{"compound": "tetragonal Li3Pd2H3", "space_group": "I4/mmm, #139", "method": "r²SCAN", "magnetization M [μ_B/atom]": 0.00}
{"compound": "Ag/Pd(100) (ε = +2%, T = 428 K, F = 100 ML/s)", "method": "PBE barriers and bonds in kinetic Monte Carlo", "decimal logarithm of the island density per square centimetre": 12.77, "uncovered seed fraction at 1 ML [%]": 4.44}
{"compound": "monoclinic ThU3Re8", "space_group": "Cm, #8", "method": "r²SCAN", "formation energy [eV per atom]": -0.03}
{"compound": "Pt3Au on Rh/Pd(111) with an applied strain of −2%", "method": "RPBE", "d-band centroid [eV]": -2.45, "minimum exchange energy with the second layer [eV]": 0.17, "deviation of OH above the scaling line [eV]": 0.24}
{"compound": "trigonal Pd2Ga3(01-11) surface", "space_group": "P-3m1, #164", "method": "RPBE", "E_ad of C using RPBE [eV]": 4.12, "E_ads of CH3 (RPBE) [eV]": 0.76, "difference in adsorption energy (C minus CH3) calculated with the RPBE functional [eV]": 3.36}
{"compound": "tetragonal Ni2RhPd2", "space_group": "I4mm, #107", "method": "r²SCAN", "ρ_calc [g cm⁻³]": 10.94, "energy above the lowest-energy combination of other phases [meV atom⁻¹]": 44, "cohesive energy of the solid [eV per atom]": 4.56, "N(E_F) [per eV per atom]": 0.93}
{"compound": "isolated Ga center in Y2O3:Ga for Δμ(O) = −2 eV", "method": "r2SCAN (Freysoldt)", "remark": "Fermi level 2 eV below the conduction edge", "ΔE_form [eV]": 1.04}
{"compound": "Si: the Si(001) surface with 1 Ge and 2 Si added, structure 6ba5b3", "method": "r²SCAN", "E − E_initial [eV]": -1.29}
{"compound": "L10 PtCd", "method": "PBE", "average volume per atom [Å³/atom]": 17.5}
{"compound": "tetragonal Ti9Mo2Re6Cd2(0 0 1) surface", "space_group": "I4/mmm, #139", "method": "r2SCAN+rVV10", "work function φ [eV]": 3.94}
{"compound": "hexagonal Au5Ga(10-12) surface", "space_group": "P6_3/mcm, #193", "method": "r²SCAN", "work function φ [eV]": 4.89}
{"compound": "tetragonal CaW2Al4(1 0 1) surface", "space_group": "I4/mmm, #139", "method": "r²SCAN", "work function φ [eV]": 3.22}
{"compound": "ScAlAs2", "space_group": "P3m1", "method": "HSE06+D3", "average volume per atom [Å³/atom]": 21.3}
{"compound": "hexagonal TlMgCl3", "space_group": "P6_3/mmc, #194", "method": "r2SCAN+rVV10", "formation energy [eV per atom]": -1.82}
{"compound": "orthorhombic HfTiGa3Sb", "space_group": "Cmcm, #63", "method": "r²SCAN", "average volume per atom [Å³/atom]": 18.1}
{"compound": "orthorhombic ZrGa2(0 1 0) surface", "space_group": "Cmcm, #63", "method": "r²SCAN", "E_surf [J m⁻²]": 0.59}